Calculated properties

Q: What does OFR2 give for Pt3Rh (I4/mmm, tetragonal)?
A: The V/N is 15 A^3/atom.